Within PW91, platinum replacing copper (PtCu) in Co2CuNi (space group Pmm2, orthorhombic) (with 25% platinum) is found to have a density of states within about 0.4 eV of the Fermi level of 1.086 states/eV per atom, a spin polarisation near the Fermi level of -66.40 %, a net spin moment of the cell of 15.97 μB and a largest spin moment on one atom of 1.720 μB. Within optB88-vdW, Sn2CGe (space group P-4m2) is found to have a density of states within about 0.4 eV of the Fermi level of 0.216 states/eV per atom. Within DFT-PBEsol, N substituting for C (next to 3 Si and 1 Sn) in GeSi3C3Sn (space group P3m1) (16.7% N) is found to have a density of states within about 0.4 eV of the Fermi level of 0.196 states/eV per atom. AgCuIn4 (space group I422, tetragonal) was studied in DFT-PBE, where its density of states within about 0.4 eV of the Fermi level equals 0.373 states/eV per atom. In2NAs (space group R3m) was studied in DFT-PBE, where its density of states within about 0.4 eV of the Fermi level equals 0.185 states/eV per atom. Within rev-vdW-DF2, chromium replacing vanadium (Cr_V) in CuO4V (space group Imma, orthorhombic) (with 16.7% chromium) (remark: doubtful) is found to have a density of states within about 0.4 eV of the Fermi level of 0.341 states/eV per atom. Within PW91, Co12NbTaTi2 (space group I4/mmm, tetragonal) is found to have a density of states within about 0.4 eV of the Fermi level of 1.147 states/eV per atom. Within LAK, nickel replacing manganese (NiMn) in FeMn (space group Pm-3m, cubic) (with 25% nickel) is found to have a density of states within about 0.4 eV of the Fermi level of 0.863 states/eV per atom, a spin polarisation near the Fermi level of -67.14 %, a net spin moment of the cell of 23.55 μB and a largest spin moment on one atom of 3.608 μB.